## gaseous AlHI, name: hydridoiodoaluminium
ωB97M-V without VV10//ωB97X-D3(BJ) results
remark: not checked against measurements
static electronic polarizability (α_xx + α_yy + α_zz)/3: 10.9 Å³

## gaseous MoFCl4, name: tetrachlorofluoromolybdenum
ωB97M-V without VV10//ωB97X-D3(BJ) results
remark: not checked against measurements
static electronic polarizability (α_xx + α_yy + α_zz)/3: 16.1 Å³

## gaseous RhH(OAc)2, name: bis(acetato)hydridorhodium
ωB97M-V without VV10//ωB97X-D3(BJ) results
remark: not checked against measurements
static electronic polarizability (α_xx + α_yy + α_zz)/3: 14.3 Å³

## gaseous SiH3SiH, name: silylsilylene
ωB97M-V without VV10//ωB97X-D3(BJ) results
remark: not checked against measurements
static electronic polarizability (α_xx + α_yy + α_zz)/3: 10.0 Å³

## gaseous NbH4, name: niobium tetrahydride
ωB97M-V without VV10//ωB97X-D3(BJ) results
remark: not checked against measurements
static electronic polarizability (α_xx + α_yy + α_zz)/3: 7.69 Å³

## gaseous Al(OAc), name: (acetato)aluminium
ωB97M-V without VV10//ωB97X-D3(BJ) results
remark: not checked against measurements
static electronic polarizability (α_xx + α_yy + α_zz)/3: 10.3 Å³

## gaseous MoCp2F, name: bis(cyclopentadienyl)fluoromolybdenum
ωB97M-V without VV10//ωB97X-D3(BJ) results
remark: not checked against measurements
static electronic polarizability (α_xx + α_yy + α_zz)/3: 20.4 Å³

## gaseous GaCl2I, name: dichloroiodogallium
ωB97M-V without VV10//ωB97X-D3(BJ) results
remark: not checked against measurements
static electronic polarizability (α_xx + α_yy + α_zz)/3: 13.4 Å³